compound; case; functional; remark; result
clean Si-Co-Si trilayer-terminated CoSi2(111); "S atom (in OS; bonded to O, and to Co and Si of the surface) of reacted SOCl2 (split into OS (on Co and Si) and 2 × Cl (on Co and Si)), surface coverage 0.91 nm⁻²"; PBEsol ΔSCF on r2SCAN+rVV10 geometries; "its lab check passed, but had no case like this; other products may be lower"; S 2p3/2 binding energy (referenced to the Fermi level, calibrated to one measured line) 163.08 eV
monoclinic HfO2(-111) fluorinated to 18.3 F atoms/nm²; S atom (bonded to H and C, and to Hf of the surface) of intact adsorbed EtSH, surface coverage 0.76 nm⁻²; r2SCAN ΔSCF on r2SCAN+rVV10 geometries; "its lab check passed, but had no case like this; the surface is metastable, as it has a lower form; a bond of the surface opens"; binding energy E_b of the sulfur 2p3/2 level with respect to the vacuum level of the surface without adsorbates (calibrated to one measured line) 169.81 eV
Mo(110), with half a layer of O in threefold hollows (2×1); "S atom (in CH3O3S; bonded to 3 O and C) of reacted MeSO3H (split into CH3O3S (on Mo) and H (on O)), coverage 0.89 per nm²"; RPBE ΔSCF on r2SCAN+rVV10 geometries; "its lab check passed, but had no case like this; other products may be lower"; S 2p3/2 binding energy (referenced to the Fermi level, calibrated to one measured line) 168.39 eV
bare Co(0001); "S atom (in C4H4S; bonded to C, and to 2 Co of the surface) of reacted thiophene (rearranged), coverage 1.19 per nm²"; PBEsol ΔSCF on r2SCAN+rVV10 geometries; "its lab check passed, but had no case like this; other products may be lower"; S 2p3/2 binding energy (referenced to the Fermi level, calibrated to one measured line) 162.38 eV
bare (111)-oriented rhodium surface; S atom (bonded to O and 2 Cl, and to Rh of the surface) of intact adsorbed SOCl2, surface coverage 1.01 nm⁻²; r2SCAN ΔSCF on r2SCAN+rVV10 geometries; at best metastable, as a reacted form is lower; S 2p3/2 binding energy (referenced to the Fermi level, calibrated to one measured line) 165.34 eV
bare, unpassivated (110) RuAl; S atom (bonded to 2 H, and to 2 Ru of the surface) of intact adsorbed H2S, surface coverage 1.00 nm⁻²; PBEsol ΔSCF on r2SCAN+rVV10 geometries; "its lab check passed, but had no case like this; at best metastable, as a reacted form is lower"; S 2p3/2 binding energy (referenced to the Fermi level, calibrated to one measured line) 164.23 eV
bare (0001)-oriented ruthenium surface; "S atom (in OS; bonded to O, and to 2 Ru of the surface) of reacted SOCl2 (split into OS (on Ru) and 2 × Cl (on Ru)), surface coverage 0.99 nm⁻²"; RPBE ΔSCF on r2SCAN+rVV10 geometries; other products may be lower; S 2p3/2 binding energy (referenced to the Fermi level, calibrated to one measured line) 162.84 eV
clean β-Ga2O3(010) slab; "S atom (in C2H5S; bonded to C, and to 2 Ga of the surface) of reacted EtSH (split into C2H5S (on Ga) and H (on O)), surface coverage 0.73 nm⁻²"; r2SCAN ΔSCF on r2SCAN+rVV10 geometries; "its lab check passed, but had no case like this; the surface is metastable, as it has a lower form; other products may be lower"; binding energy E_b of the sulfur 2p3/2 level with respect to the vacuum level of the surface without adsorbates (calibrated to one measured line) 168.63 eV
amorphous SiO2 after drying, with 1.4 free OH/nm² and exposed, strained Si centers; S atom (bonded to H and C, and to Si of the surface) of intact adsorbed HexSH, surface coverage 0.69 nm⁻²; PBEsol ΔSCF on r2SCAN+rVV10 geometries; "its lab check passed, but had no case like this; one small patch, and a learned potential made the glass; the surface is metastable, as it has a lower form"; binding energy E_b of the sulfur 2p3/2 level with respect to the vacuum level of the surface without adsorbates (calibrated to one measured line) 170.70 eV
bare W(110); S atom (bonded to 3 W of the surface) of reacted thiophene (split into C4H4 (on W) and S (on W)), coverage 0.88 per nm²; RPBE ΔSCF on r2SCAN+rVV10 geometries; "its lab check passed, but had no case like this; other products may be lower"; S 2p3/2 binding energy (referenced to the Fermi level, calibrated to one measured line) 161.71 eV
Si0.5Ge0.5(100)-(2×1) slab whose dimer atoms each carry one H; "S atom (in F4S, which has no bond to the surface; bonded to 4 F) of reacted SF6 (split into F4S (with no bond to the surface) and 2 × F (on Si)), surface coverage 0.82 nm⁻²"; PBEsol ΔSCF on r2SCAN+rVV10 geometries; "its lab check passed, but had no case like this; one random arrangement of the alloy; other products may be lower; less sure, as electrons probably drifted into a level that the hole pulls down; a charge-transfer final state, so the main line may lie higher"; binding energy E_b of the sulfur 2p3/2 level with respect to the vacuum level of the surface without adsorbates (calibrated to one measured line) 173.52 eV
bare Cu(111); S atom (bonded to 3 O and C) of intact adsorbed MeSO3H, coverage 1.14 per nm²; RPBE ΔSCF on r2SCAN+rVV10 geometries; its lab check passed, but had no case like this; S 2p3/2 binding energy (referenced to the Fermi level, calibrated to one measured line) 168.34 eV
gaseous sulfur dioxide (SO2); S atom (bonded to 2 O), molecule in isolation; PBEsol ΔSCF on r2SCAN+rVV10 geometries; -; "S 2p3/2 CEBE (vs. vacuum, calibrated to one measured line) 174.53 eV; S 2p3/2 core-level shift with respect to S bound to 2 H atoms in gaseous H2S 4.33 eV"
clean (100) facet of the cubic polymorph of TaN (distorted structure); "S atom (in SH; bonded to H, and to 2 Ta of the surface) of reacted H2S (split into SH (on Ta) and H (on Ta)), surface coverage 0.65 nm⁻²"; r2SCAN ΔSCF on r2SCAN+rVV10 geometries; "its lab check passed, but had no case like this; the thin slab distorts; the surface is metastable, as it has a lower form; the slab is probably too thin, so it may be 0.4 eV off; other products may be lower"; S 2p3/2 binding energy (referenced to the Fermi level, calibrated to one measured line) 162.60 eV
hydroxylated α-Al2O3(0001), with 15.3 bridging OH per nm²; "S atom (in CH3O3S; bonded to 3 O and C; accepting 2 H bonds from O) of the adsorbed product of the step OH* + MeSO3H → O3SMe* + H2O, coverage 0.73 per nm²"; HSE06 ΔSCF on r2SCAN+rVV10 geometries; "its lab check passed, but had no case like this; the product may have lower forms"; binding energy E_b of the sulfur 2p3/2 level with respect to the vacuum level of the surface without adsorbates (calibrated to one measured line) 172.91 eV
clean Si(100)-p(2×2) with buckled dimers; S atom (bonded to 2 Si of the surface) of adsorbed atomic S, surface coverage 0.85 nm⁻²; PBEsol ΔSCF on r2SCAN+rVV10 geometries; its lab check passed, but had no case like this; binding energy E_b of the sulfur 2p3/2 level with respect to the vacuum level of the surface without adsorbates (calibrated to one measured line) 166.62 eV
gaseous benzenethiol (PhSH); S atom (bonded to H and C), molecule in isolation; PBEsol ΔSCF on r2SCAN+rVV10 geometries; -; "S 2p3/2 CEBE (vs. vacuum, calibrated to one measured line) 169.44 eV; S 2p3/2 core-level shift with respect to S bound to 2 H atoms in gaseous H2S -0.76 eV"
bare (111)-oriented iridium surface; S atom (bonded to 3 Ir of the surface) of reacted H2S (split into S (on Ir) and 2 × H (on Ir)), surface coverage 0.98 nm⁻²; RPBE ΔSCF on r2SCAN+rVV10 geometries; other products may be lower; S 2p3/2 binding energy (referenced to the Fermi level, calibrated to one measured line) 162.17 eV
hydroxylated monoclinic ZrO2(-111), with 4.5 bridging OH per nm²; "S atom (in C4H9S; bonded to C, and to Zr of the surface; accepting an H bond from O) of reacted BuSH (split into C4H9S (on Zr) and H (on O)), coverage 0.75 per nm²"; r2SCAN ΔSCF on r2SCAN+rVV10 geometries; "its lab check passed, but had no case like this; other products may be lower"; binding energy E_b of the sulfur 2p3/2 level with respect to the vacuum level of the surface without adsorbates (calibrated to one measured line) 165.83 eV
gaseous dimethyl sulfide (Me2S); S atom (bonded to 2 C), molecule in isolation; r2SCAN ΔSCF on r2SCAN+rVV10 geometries; -; "S 2p3/2 CEBE (vs. vacuum, calibrated to one measured line) 168.92 eV; S 2p3/2 core-level shift with respect to S bound to 2 H atoms in gaseous H2S -1.28 eV; initial-state term of ΔE_B(S 2p3/2) relative to S attached to 2 H in H2S gas -0.56 eV; S 2p3/2 final-state shift (screening part only) vs. S bonded to 2 H in H2S(g) -0.72 eV"
clean NiSi(010) slab (Miller indices referred to the Pnma cell with b shortest); S atom (bonded to H and C, and to Ni of the surface) of intact adsorbed EtSH, surface coverage 0.89 nm⁻²; RPBE ΔSCF on r2SCAN+rVV10 geometries; "its lab check passed, but had no case like this; the thin slab distorts; the surface is metastable, as it has a lower form; at best metastable, as a reacted form is lower"; S 2p3/2 binding energy (referenced to the Fermi level, calibrated to one measured line) 163.73 eV
(111) facet of MgO, hydroxylated to 13.1 bridging OH per nm²; "S atom (in C2H5S, which has no bond to the surface; bonded to C) of the adsorbed product of the step OH* + EtSH → SEt* + H2O, surface coverage 1.09 nm⁻²"; PBEsol ΔSCF on r2SCAN+rVV10 geometries; "its lab check passed, but had no case like this; the product may have lower forms"; binding energy E_b of the sulfur 2p3/2 level with respect to the vacuum level of the surface without adsorbates (calibrated to one measured line) 164.21 eV
amorphous InGaZnO4 with a surface OH density of 6.9 nm⁻²; "S atom (in SH; bonded to H, and to Zn of the surface; accepting 2 H bonds from O, donating an H bond to O) of reacted H2S (split into SH (on Zn) and H (on O)), surface coverage 0.86 nm⁻²"; r2SCAN ΔSCF on r2SCAN+rVV10 geometries; "its lab check passed, but had no case like this; one small patch, and a learned potential made the glass; the surface is metastable, as it has a lower form; other products may be lower"; binding energy E_b of the sulfur 2p3/2 level with respect to the vacuum level of the surface without adsorbates (calibrated to one measured line) 166.56 eV
gaseous thiophene; S atom (bonded to 2 C), molecule in isolation; RPBE ΔSCF on r2SCAN+rVV10 geometries; -; "S 2p3/2 CEBE (vs. vacuum, calibrated to one measured line) 169.78 eV; S 2p3/2 core-level shift with respect to S bound to 2 H atoms in gaseous H2S -0.42 eV"